Calculated properties

gas-phase dissociative ionization e⁻ + NbO(OH)(OiPr)2 → NbO(OiPr)2 + OH⁺ + 2 e⁻; ωB97M-V//ωB97X-D3(BJ) (remark: not checked against measurements); thermodynamic energy threshold E_thr at 0 K: 18.06 eV
gas-phase dissociative electron attachment e⁻ + YCp2(SH) → YCp2⁻ + SH; ωB97M-V//ωB97X-D3(BJ) (remark: not checked against measurements; spin-contaminated); thermodynamic energy threshold E_thr at 0 K: 4.03 eV
gas-phase ion-pair formation e⁻ + CoMe(CO)3 → CoMe(CO)2⁻ + CO⁺ + e⁻; CCSD(T)//ωB97X-D3(BJ) (remark: not checked against measurements; some of this molecule's thresholds have a large triples correction; a ground state's spin is unsure); thermodynamic energy threshold E_thr at 0 K: 14.05 eV
dissociative electron attachment to gas-phase ZrCl3(NSi2H6) producing ZrCl3⁻ and NSi2H6; CCSD(T)//ωB97X-D3(BJ) (remark: not checked against measurements; a ground state's spin is unsure); thermodynamic energy threshold E_thr at 0 K: 3.31 eV
production of NiPr2⁻ plus WF5 by dissociative attachment of a free electron to vapor-phase WF5(NiPr2); ωB97M-V//ωB97X-D3(BJ) (remark: not checked against measurements); thermodynamic energy threshold E_thr at 0 K: 2.17 eV
the gas-phase ion-pair formation e⁻ + GeMe3(NMe2) → GeMe3⁻ + NMe2⁺ (rearranged) + e⁻; B2GP-PLYP-D3(BJ)//ωB97X-D3(BJ) (remark: not checked against measurements); thermodynamic energy threshold E_thr at 0 K: 7.86 eV
the gas-phase dissociative ionization e⁻ + CrCp(CO)(NO) → CrCp(NO) + CO⁺ + 2 e⁻; PBE0-D3(BJ)//ωB97X-D3(BJ) (remark: not checked against measurements; a ground state's spin is unsure); thermodynamic energy threshold E_thr at 0 K: 15.37 eV
gas-phase dissociative electron attachment e⁻ + RuH(hfac)(CO)2 → Ru(hfac)(CO)2 + H⁻, hfac: hexafluoroacetylacetonato; ωB97M-V//ωB97X-D3(BJ) (remark: not checked against measurements); thermodynamic energy threshold E_thr at 0 K: 2.03 eV
the gas-phase dissociative ionization e⁻ + Pt(NH2)(acac) → Pt(NH2)⁺ + acac + 2 e⁻, acac: acetylacetonato; B2GP-PLYP-D3(BJ)//ωB97X-D3(BJ) (remark: not checked against measurements); thermodynamic energy threshold E_thr at 0 K: 12.23 eV
gas-phase dissociative ionization e⁻ + La(NH2)(NMe2)2 → La(NH2)(NMe2)⁺ + NMe2 + 2 e⁻; ωB97M-V//ωB97X-D3(BJ) (remark: not checked against measurements); thermodynamic energy threshold E_thr at 0 K: 8.14 eV
gas-phase ion-pair formation e⁻ + PhNMe2 → Ph⁻ + NMe2⁺ (rearranged) + e⁻, parent molecule: N,N-dimethylaniline; ωB97M-V//ωB97X-D3(BJ) (remark: not checked against measurements); thermodynamic energy threshold E_thr at 0 K: 8.64 eV
gas-phase dissociative electron attachment e⁻ + BMe2Ph → BMe2⁻ + Ph; r2SCAN-D4//ωB97X-D3(BJ) (remark: not checked against measurements); thermodynamic energy threshold E_thr at 0 K: 4.75 eV
gas-phase dissociative electron attachment e⁻ + YCl2(NHtBu) → YCl2 + NHtBu⁻; B2GP-PLYP-D3(BJ)//ωB97X-D3(BJ) (remark: not checked against measurements); thermodynamic energy threshold E_thr at 0 K: 3.38 eV
the gas-phase dissociative ionization e⁻ + SbPhCl2 → SbCl2⁺ + Ph + 2 e⁻; CCSD(T)//ωB97X-D3(BJ) (remark: not checked against measurements); thermodynamic energy threshold E_thr at 0 K: 11.25 eV
gas-phase dissociative ionization e⁻ + Co(CO)2(NO)(thf) → Co(CO)(NO)(thf)⁺ + CO + 2 e⁻, thf: tetrahydrofuran; ωB97M-V//ωB97X-D3(BJ) (remark: not checked against measurements; far from the other functionals; spin-contaminated); thermodynamic energy threshold E_thr at 0 K: 7.25 eV
gas-phase dissociative electron attachment e⁻ + Zr(NMe2)3(SMe) → Zr(NMe2)3⁻ + SMe; r2SCAN-D4//ωB97X-D3(BJ) (remark: not checked against measurements); thermodynamic energy threshold E_thr at 0 K: 3.65 eV